{"formula": "TiFe4In", "sg": "F-43m, #216", "case": "+1.6% biaxial strain parallel to (111)", "xc": "LDA", "remark": "doubtful", "density of states within about 0.2 eV of the Fermi energy [states/eV per atom]": 0.775, "electron spin polarization in an energy window around E_F [%]": -6.23, "largest local magnetic moment (spin contribution) [Bohr magnetons]": 1.613, "magnetocrystalline anisotropy per atom (positive favours an easy axis over an easy plane) [meV atom⁻¹]": -0.001, "MCA energy density (+ easy axis, − easy plane) [MJ/m³]": -0.010, "local orbital moment on the most magnetic species [Bohr magnetons]": 0.044}